Experiment gives unstrained CuInS2 (tetragonal, I-42d) a band gap of 1.5 eV (direct). SOGGA gives chalcopyrite CuInS2 ((001) biaxial strain, ε = -1.5%) (remark: doubtful: the gap is so narrow that the bands may be crossed or inverted) a calculated direct band gap of 0.042 eV. DFT-LDA gives Ti2NP (#194) a mean density of states in a window of roughly ±0.2 eV centred on EF of 0.259 states/eV per atom. r²SCAN gives anti-Ruddlesden-Popper Ca4Sb2O (I4/mmm) a lowest ω_opt(Γ) (< 0 if imaginary) of 72.28 cm-1. HSE predicts that Mg3CdTeS3 (#160) has a calculated bandgap energy of 2.51 eV.